Calculated properties

Li4Tb3BiS8 [R-3m] was studied in HSE06 (remark: 4f levels left out), where its theoretical band gap equals 2.77 eV. tetragonal LiBaNpF8 [I-4] was studied in HSE06, where its theoretical band gap equals 3.08 eV. Within r2SCAN+rVV10, orthorhombic Sn2SbSe4 [Fdd2] is found to have a theoretical band gap of 0.00 eV. rhombohedral YInTeSe [R3m] was studied in HSE06, where its theoretical band gap equals 0.84 eV. orthorhombic SrLaAgS3 [Pnma] was studied in HSE06, where its theoretical band gap equals 2.70 eV. Within HSE06, monoclinic C12H9Cl2CuN3S [Cc] is found to have a theoretical band gap of 1.87 eV. Within HSE06, tetragonal KNa2O(OH) [I4mm] is found to have a theoretical band gap of 3.84 eV. triclinic NaAuI6 [P-1] was studied in HSE06, where its theoretical band gap equals 1.58 eV. Within HSE06, monoclinic C6H6NBr [P2_1/m] is found to have a theoretical band gap of 4.79 eV. monoclinic HfSeS [P2_1/m] was studied in HSE06, where its theoretical band gap equals 1.43 eV. orthorhombic TlMnTiS3 [Cmcm] was studied in HSE06, where its theoretical band gap equals 1.19 eV. triclinic C4H5ON2I [P-1] was studied in r2SCAN+rVV10, where its theoretical band gap equals 3.65 eV. rhombohedral Fe(H2PO4)3 [R-3c] was studied in HSE06, where its theoretical band gap equals 4.39 eV. Within HSE06, rhombohedral Tl2SrCaCl6 [R3] is found to have a theoretical band gap of 5.40 eV. NaAgPuCl6 [P-31c] was studied in HSE06, where its theoretical band gap equals 2.02 eV. Within HSE06, Rb4(O2)Br3 [C2/c] is found to have a theoretical band gap of 2.81 eV. monoclinic TlNpBr5 [C2/c] was studied in HSE06, where its theoretical band gap equals 2.52 eV. tetragonal Gd4Si2O7Se3 [I4_1/amd] was studied in HSE06, where its theoretical band gap equals 3.07 eV. Within HSE06, triclinic K4P4O12·2H2O [P-1] is found to have a theoretical band gap of 7.08 eV. orthorhombic Ru5AuAl6 [Immm] was studied in r2SCAN, where its theoretical band gap equals 0.00 eV. triclinic C15H11BrO2S [P-1] was studied in HSE06, where its theoretical band gap equals 3.55 eV. trigonal Fr2LiCrF6 [P-3m1] was studied in HSE06, where its theoretical band gap equals 5.99 eV. trigonal BaCrIO6 [P312] was studied in HSE06, where its theoretical band gap equals 3.55 eV. Within HSE06, orthorhombic Cs3KI4 [Cmmm] is found to have a theoretical band gap of 4.91 eV. tetragonal Li4NpS5 [I4/m] was studied in HSE06, where its theoretical band gap equals 1.59 eV. Within r2SCAN, tetragonal NbPd6Au2 [P4_2/mnm] is found to have a theoretical band gap of 0.00 eV. monoclinic C5H12BaCl2O11P2 [C2/m] was studied in HSE06, where its theoretical band gap equals 5.96 eV. Rb4NiSbCl12 [Cmmm] was studied in HSE06, where its theoretical band gap equals 1.20 eV. triclinic C26H16N8O2 [P-1] was studied in r2SCAN+rVV10, where its theoretical band gap equals 0.30 eV. orthorhombic Zr2CuGa3 [Fmmm] was studied in r2SCAN, where its theoretical band gap equals 0.00 eV. Within HSE06, Ag3Cl3F [Cmcm] is found to have a theoretical band gap of 0.00 eV. Fr2KMoF6 [Fm-3m] was studied in r2SCAN+U, where its theoretical band gap equals 4.15 eV.